crystal & space group & case & method & remark & result \\
\hline
B2PN & Pmc21 & - & DFT (PBEsol) & - & density 3.223 g/cm3; ⟨dNN⟩ 1.690 angstrom; mean nearest-neighbour (NN) distance of nitrogen for a coordination number of 4 1.641 angstrom; mean nearest-neighbour (NN) distance of phosphorus for a coordination number of 4 1.923 angstrom \\
Hf2TaC3 (hafnium tantalum carbide) & I4/mmm & (001) surface, 13.6-Å-thick slab & DFT (PBE) & - & computed energy band gap 0.0 eV \\
scandium oxide (Sc2O3) & P-3m1 & (0001) surface, 11.1-Å-thick slab & PW91 & - & EA 3.1 eV \\
Mg2HgZnSe4 & Cm & - & DFT (PBEsol) & - & computed minimum vertical band gap 0.926 eV \\
Ba3 H12 Li2 Na2 Sr1 & P-4m2 & Mg atom occupying a Li lattice site (Mg_{Li}), 1-in-4 replacement & DFT (PBE) & doubtful & net μ_spin per cell 0.330 μB; largest local magnetic moment (spin contribution) 0.019 μB \\
half-Heusler titanium cobalt antimonide & - & Pb atom occupying a Sb lattice site (Pb_{Sb}), 1-in-8 replacement & DFT (PBEsol) & doubtful & net μ_spin per cell 0.349 μB; largest local magnetic moment (spin contribution) 0.056 μB \\
Li2PtGa intermetallic & F-43m & (110) surface, 6.3-Å-thick slab & DFT (PBEsol) & - & WF 3.7 eV \\
barium carbonate (BaCO3) & Pnma & (001) surface, 4.4-Å-thick slab & PBE+D3(BJ) & - & surface energy σ 0.6 J/m2 \\